{"compound": "tin telluride", "space_group": "Pnma", "system": "two-dimensional crystal, 2 ML", "method": "r2SCAN+rVV10", "energy of cleavage [J/m²]": 0.5}
{"compound": "Zn3Cu2MgO6", "space_group": "P31m", "method": "r²SCAN", "theoretical energy band gap [eV]": 0.0}
{"compound": "(10-11) Cu6Pt surface", "space_group": "R-3", "system": "d_slab = 12.9 Å", "method": "HSEsol", "theoretical energy band gap [eV]": 0.0}
{"compound": "Mg3RhPt2", "space_group": "P-3m1", "system": "Ca substituting for Mg (next to 4 Pt and 4 Rh), 1 in 24", "method": "r²SCAN", "average DOS within approximately ±0.4 eV of the Fermi level [states/eV per atom]": 0.237}
{"compound": "Hg2CdS2Se", "space_group": "Cmc2_1", "method": "HSE", "theoretical lowest direct band-gap energy E_dir [eV]": 0.797}
{"compound": "VIr2", "space_group": "I41/amd", "system": "(001) surface, 11.5 Å film", "method": "LDA", "average DOS within approximately ±0.2 eV of the Fermi level [states/eV per atom]": 1.109, "highest spin magnetic moment among all atomic sites [μB]": 0.001}
{"compound": "Co2Pt3Cu", "space_group": "P4/mmm", "method": "SevenNet-l3i5 (machine-learned potential)", "formation energy [eV atom⁻¹]": -0.1}
{"compound": "(100) Ni4Pd surface", "space_group": "C2/m", "system": "d_slab = 7.2 Å", "method": "GGA-PBEsol", "average DOS within approximately ±0.2 eV of the Fermi level [states/eV per atom]": 1.742, "spin polarization P close to the Fermi level [%]": -78.70, "highest spin magnetic moment among all atomic sites [μB]": 0.749}
{"compound": "AuZr4As", "space_group": "P4/mcc", "system": "scandium on the zirconium site (Sc_Zr), 1/16 substitution", "method": "r2SCAN+D3(BJ)", "energy of substitution [eV]": 0.0}
{"compound": "stannite-type copper cadmium tin selenide", "system": "tantalum on the tin site (Ta_Sn), 1/4 substitution", "method": "PET-OMat-S (machine-learned potential)", "energy of substitution [eV]": 0.0}
{"compound": "(10-11) SnTi2O6 surface", "space_group": "P-31m", "system": "d_slab = 12.4 Å", "method": "GGA-PBEsol", "electron affinity [eV]": 5.1}
{"compound": "Mg2VI6", "space_group": "C2/m", "method": "EV93", "theoretical energy band gap [eV]": 1.6}
{"compound": "TiRh2Al3", "system": "(110) film, about 8 Å thick (on the ordered crystal's own axes), with Co for the outermost Al", "method": "r²SCAN", "remark": "doubtful", "average DOS within approximately ±0.2 eV of the Fermi level [states/eV per atom]": 0.755, "spin polarization P close to the Fermi level [%]": -32.34, "highest spin magnetic moment among all atomic sites [μB]": 2.237}
{"compound": "(110) AgSc3Mg4 surface", "space_group": "P4/mmm", "system": "d_slab = 12.3 Å", "method": "HISS", "remark": "doubtful: it includes the strain energy of another functional's geometry", "surface energy per unit area [J/m²]": 1.1}
{"compound": "Al3In2GaP4As2", "space_group": "Cm", "method": "MACE-MPA-0 (machine-learned potential)", "formation energy [eV atom⁻¹]": -0.4}
{"compound": "(100) Ni2Hf2Mg surface", "space_group": "P4/mbm", "system": "d_slab = 10.8 Å", "method": "GGA-PBEsol", "workfunction [eV]": 3.9}